Computed values

[r2SCAN] platinum dialuminide (Fm-3m), fluorite structure, [100] tension superimposed on a constant hydrostatic tension of 2 GPa, other stress components relaxed, stress and strain relative to the hydrostatic state: H(ε = 1%) − H(ε = 0) in tension = 0.5 meV/atom, H(ε = 2.5%) − H(ε = 0) in tension = 3.1 meV/atom, H(ε = 5%) − H(ε = 0) in tension = 11.8 meV/atom, H(ε = 7.5%) − H(ε = 0) in tension = 25.6 meV/atom